According to DFT (LDA), an As-for-Te substitution in Cu3VS3Te in R3m (1 in 4) (remark: doubtful: it includes the strain energy of another functional's geometry) has a substitutional energy of 1.0 eV.

At the PET-MAD-S 1.6 (machine-learned potential) level, a Sb-for-W substitution in Fr2WF6 in Fm-3m (1 in 4) shows a substitutional energy of -1.2 eV.

At the DFT-PBEsol level, a Ge-for-Bi substitution in PbBiO2Cl in P21/m (1 in 8) (remark: doubtful: it relaxed to a cell whose proportions differ from the given one's by over 8%) shows a substitutional energy of 0.8 eV.

At the DFT-PBEsol level, an In-for-Sn substitution (next to 2 Si and 2 Sn) in Sn2GeSi11 in P1 (1 in 4) shows a substitutional energy of -0.1 eV.

According to DFT-r2SCAN, a Hg-for-Ga substitution in rhombohedral LaGaO3 (1 in 6) has a substitutional energy of 6.9 eV.

At the DFT-PBEsol level, Ti substituting for Lu in Lu3Al5O12 in Ia-3d (1 in 12) shows a substitutional energy of 2.9 eV.

At the DFT-HSE06 level, a Fe-for-S substitution in GaS in R-3m (1 in 26) (remark: doubtful: it includes the strain energy of another functional's geometry) shows a substitutional energy of 4.3 eV.

According to DFT-r2SCAN, an Au-for-Zn substitution (next to 4 Ag and 8 Zn) in Ag4Zn5 in I4/mmm (1 in 15) has a substitutional energy of -0.2 eV.

At the DFT-HSE06 level, a Mo-for-vanadium substitution in tetragonal rutile VO2 (1 in 8) (remark: doubtful: the cells may be in different spin or electronic states, so their differences needn't come from the stated change) shows a substitutional energy of 1.1 eV.

At the PET-OMAD-S (machine-learned potential) level, a Mg-for-vanadium substitution in V2GaC MAX phase (1 in 16) shows a substitutional energy of 1.8 eV.

At the DFT-r2SCAN level, a vanadium-for-Mo substitution in W2MoAl in Ama2 (1 in 8) shows a substitutional energy of -0.2 eV.

According to vdW-DF2, a Pd-for-Ti substitution in TiS2 in I41/amd (1 in 8) has a substitutional energy of 4.0 eV.

According to DFT-HSE06, a Cr-for-W substitution (site 4 of 4) in W2SSe3 in P3m1 (1 in 12) (remark: doubtful: it includes the strain energy of another functional's geometry) has a substitutional energy of 1.6 eV.

At the DFT-r2SCAN level, Ga substituting for Si (3-fold site) in Ba2Si in P31m (1 in 9) shows a substitutional energy of 0.6 eV.

According to DFT-r2SCAN, Zn substituting for In in Ba3Pd7In2 in C2/m (1 in 6) has a substitutional energy of 0.0 eV.

According to DFT (LDA), a Bi-for-Ge substitution (site 1 of 7) in Sn5Ge7 in P3m1 (1 in 21) (remark: doubtful: it includes the strain energy of another functional's geometry) has a substitutional energy of 0.5 eV.

According to DFT-r2SCAN, a Pt-for-Ir substitution (4-fold site) in Mg2Ir5AlB2 in P4/mbm (1 in 20) has a substitutional energy of 0.0 eV.

According to DFT-r2SCAN, a Mo-for-Zn substitution in zincblende ZnS (1 in 16) has a substitutional energy of 3.6 eV.

According to DFT-PBEsol, a Hf-for-Zr substitution in ZrAgCu in P-6m2 (1 in 12) has a substitutional energy of 0.2 eV.

At the DFT-PBEsol level, an Ir-for-Ti substitution in karrooite (MgTi2O5) in Cmcm (1 in 12) shows a substitutional energy of 8.5 eV.

At the DFT-PBEsol level, a Ga-for-Sb substitution in ScPd6Sb in P4/mmm (1 in 4) shows a substitutional energy of -0.3 eV.

According to DFT-HSE06, a Ga-for-As substitution (4-fold site) in Sr2MgRh4As3 in C222 (1 in 9) has a substitutional energy of 0.5 eV.

At the DFT-r2SCAN level, a Ca-for-Ba substitution in BaSn2Ge2 in I4/mmm (1 in 5) (remark: doubtful) shows a substitutional energy of 1.1 eV.

According to DFT (LDA), a Zr-for-Ti substitution (next to 3 Se and 3 Te) in Ti2Pd3Te8Se2 in P3m1 (1 in 6) (remark: doubtful: it includes the strain energy of another functional's geometry) has a substitutional energy of -0.8 eV.